Computed values

layered hexagonal AlN (space group P63/mmc), (0001) surface, 8.4 Å film | LDA | ionization energy 5.74 eV; vs lab value: AlN (P63mc): ionisation energy = 9.5 eV (air-exposed epitaxial film, unchanged after sputter and anneal, synchrotron ARUPS)
TiAl2 (space group Cmmm) | PBEsol | density of states within about 0.2 eV of the Fermi level 0.444 states/eV per atom